Rh2O3 (R-3c), (0001) surface, 4.6 Å film; optB88-vdW (remark: doubtful: so small a gap may close between the k-points); computed band gap: 0.0 eV; vs experiment: bulk Rh2O3 (I, R-3c): band gap 1.4 eV